Within harmonic transition-state theory on r²SCAN+rVV10//rev-vdW-DF2, the reaction MoH2Cp2* → MoH2(cyclo[CCHCHCHCH])(Cp)* + H* on Mo(321) precovered with 10.8 NH per nm² (1.67 nm² cell) (remark: the same calculation in rev-vdW-DF2 missed its lab check on clean surfaces' barriers; may be too fast, as any rise to the separated fragments isn't counted) is found to have a log10 of the reactive sticking coefficient at 300 °C, neglecting site blocking by the layer of -3.7. the elementary step Ir(acac)(CO)2* → Ir(acac)(CO)* + CO* on the iridium (211) surface predosed with 4.4 Al per nm² (1.82 nm² cell, acac: acetylacetonate) was studied in harmonic transition-state theory on rev-vdW-DF2 (remark: this method missed its lab check on clean surfaces' barriers; only an estimate, as no saddle converged; may be too fast, as any rise to the separated fragments isn't counted), where its log10 of the probability of reaction per surface impingement from the gas at 300 °C equals 0.0.